DFT results

Sr2AuAs in R-3m (on the lattice of Sr2AuP) was studied in HSE, where its calculated bandgap energy equals 0.66 eV.

Within r2SCAN+D3(BJ), GeBiTe2Se in C2 (-0.5% biaxial strain in the (001) plane) is found to have a cell length a of 7.174 Å, a unit cell dimension b of 12.32 Å, a c-axis length of 7.272 Å, a density of 6.363 g/cm3, a mean NN distance of 2.581 Å and a shortest Ge–neighbor distance in the first coordination shell of 2.377 Å.